Simulation summary

reaction Cu(hfac)(cod)* → Cu(cyclo[CCH2CH2CHCHCH2CH2CH])(hfac)* + H* on Al-terminated θ-CuAl2(001) precovered with 1.6 hfac per nm², 1.83 nm² cell, cod: 1,5-cyclooctadiene, hfac: hexafluoroacetylacetonate by harmonic transition-state theory on r²SCAN+rVV10//rev-vdW-DF2 (remark: the same calculation in rev-vdW-DF2 missed its lab check on clean surfaces' barriers; the surface itself rearranges; the layer rearranges into a higher form than its reference, and a lower one may exist; an adsorbed state may be short-lived; it may split as it lands; the barrier may be far too high, as the path may not begin at the reactant's lowest pose; may be too fast, as any rise to the separated fragments isn't counted) => log10 of the forward rate constant in s⁻¹ (200 °C) -2.9, log10 of the forward rate constant in s⁻¹ (300 °C) -0.2, log10 of the forward rate constant in s⁻¹ (400 °C) 1.7